AlPO$_4$ (Cmcm), (112) surface plane | r2SCAN | surface energy 0.67 J/m2
B$_5$O$_3$N$_3$ (Cc), (11-1) surface plane | r2SCAN | surface energy 0.76 J/m2